Within r2SCAN meta-GGA, Y2Pd5Ga4 (space group No. 69) is found to have a CIELAB lightness of 76, a CIELAB a* of 3, a b* (CIELAB color) of 13 and a chroma C* of 13.
Mg3Pd2Au3 (space group Pmmm) was studied in r2SCAN meta-GGA (remark: metallic, and in good metals electrons carry most of the heat), where its bulk-to-shear modulus ratio equals 2.95, its compressional wave velocity equals 3.91 km s⁻¹, its transverse acoustic velocity equals 1.89 km s⁻¹, its mean sound speed equals 2.13 km s⁻¹, its θD equals 249 K and its minimal lattice thermal conductivity (k_min) equals 0.66 W/mK.
BaPdGaSn (space group No. 160) was studied in r2SCAN meta-GGA, where its electric field gradient Vzz at Ba equals -8.37 ×10²¹ V/m², its asymmetry parameter of the electric field gradient at Ba equals 0.00, its Ba NQCC (absolute value) equals 47.8 MHz, its highest pure quadrupole resonance frequency of barium equals 23.9 MHz, its electric field gradient Vzz at Pd equals 5.65 ×10²¹ V/m² and its asymmetry parameter of the electric field gradient at Pd equals 0.00.
HoGa6 (space group No. 125) was studied in r2SCAN meta-GGA, where its maximum ρλ over the transport axes equals 44.0 ×10⁻¹⁶ Ω m².